Simulation summary

When CrVF$_4$ [C2/m, monoclinic] is calculated with r²SCAN+U, the net magnetization is 0.00 μB per atom.

We ran r²SCAN+U on Mn$_2$(SO$_4$)$_3$ [P2$_1$2$_1$2$_1$, orthorhombic] (remark: the magnetic order is undecided) and found that its net magnetization is 0.00 μB per atom.

When Cs$_2$CaVI$_6$ [Fm-3m, cubic] is calculated with PBE, the net magnetization is 0.00 μB per atom.

When Cs$_2$LiPdCl$_6$ [P4/mmm, tetragonal] is calculated with r²SCAN+rVV10, the net magnetization is 0.00 μB per atom.